When the step in which adsorbed RuHCl(CO)$_{3}$ and adsorbed H react to give adsorbed RuCl(CO)$_{3}$ and adsorbed H$_{2}$ on Al/Ru-terminated RuAl(110) is calculated with rev-vdW-DF2 (remark: this method puts whole depositions too far uphill), the reaction energy (each species adsorbed separately) is -0.03 eV. We ran DFT-PBEsol on the band of the antisymmetric Si-O stretch of OH bonded to Si (mixed with the bend of OH bonded to Si; one mode per cell) at the reacting site before the step O-H* + HfCl4 → O-HfCl3* + HCl on amorphous SiO$_{2}$ with 4.1 OH/nm² (1.5 nm² surface cell) (remark: such values missed their lab check in r2SCAN+rVV10; one small patch, and a learned potential made the glass) and found that its harmonic wavenumber is 1038 cm-1. When a Mo substitutional on Al (Mo$_{\mathrm{Al}}$) in aluminum antimonide (AlSb) (charge state +1, 2 unpaired electrons) is calculated with DFT-r2SCAN, the on-site force constant of Mo (softest direction) is 11.4 eV/Å², the on-site force constant of Mo (intermediate direction) is 11.6 eV/Å² and the on-site force constant of Mo (stiffest direction) is 11.6 eV/Å². We ran DFT-HSE06 on an interstitial O atom (O$_{\mathrm{i}}$) in cubic ordered Ga$_{0.875}$Al$_{0.125}$As (space group F$\bar{4}$3m) (atomically ordered alloy) (remark: a lower state may be missing; a further charge may be stable; a charge may not be stable; this method missed its lab check) and found that its highest stable charge is 0.00 e and its lowest stable charge is -2 e. We ran DFT-r2SCAN on Pd migration by the vacancy mechanism in IrO2 (space group P42/mnm) (on Ir's site, paired with a vacancy of Ir) (remark: a structure wasn't relaxed in its final electronic state) and found that its Bader charge of Pd (in the lowest state) is 1.49 e, its magnetic moment of Pd (in the lowest state) is 0 μB, its relaxation volume (in the lowest state) is -3.4 Å³ and its shortest Pd-O distance (in the lowest state) is 1.99 Å. When a surface Hf atom (bonded to 6 O, and to N of the adsorbate; 1.8 Å below the adsorbate-free surface's top heavy atom; one of 2 alike) beside the adsorbed product of the step O-H* + ZrCp(NMe2)3 → O-Zr(C5H5)(NMe2)2* + HNMe2 on hydroxylated monoclinic HfO2(-111), with 2.3 terminal OH and 2.3 bridging OH per nm² (coverage 0.76 per nm²) is calculated with r2SCAN+rVV10 (remark: the product may have lower forms), the shortest bond length Hf-O is 2.10 Å, the longest bond length Hf-O is 2.27 Å and the bond length Hf-N (to the adsorbate) is 2.36 Å. When an In atom (bonded to 5 O; 3.89 Å from the defect) at an O vacancy (charge 0; the missing O was bonded to 3 In; nearest metals In at 1.7 Å, In at 1.8 Å, In at 2.1 Å, In at 3.5 Å and In at 3.8 Å) in amorphous In-Zn oxide (In:Zn = 5:1) is calculated with HSE06 on r2SCAN geometries (remark: such values missed their lab check, which had only other elements; a learned potential made the glass; it may ionize in a larger cell), the quadrupole coupling C_Q of ¹¹⁵In is 166 MHz. When antipolar orthorhombic (Pbca) ZrO2 with La on 6.25% of the cation sites and compensating vacancies on 1.56% of the O sites (clamped to the polar phase's (001) plane at +2% biaxial strain, in its own lowest orientation, one quasi-random Zr30La2O63 cell) is calculated with r2SCAN+rVV10 (remark: not checked against measurements), the energy relative to the polar Pca21 film is -14.6 meV per formula unit.